Computed values

Within DFT (LDA), Nb4SSe7 [#156] (-3% biaxial strain parallel to (0001)) (remark: doubtful) is found to have a N(E) within ~0.4 eV of E_F of 0.680 states/eV per atom.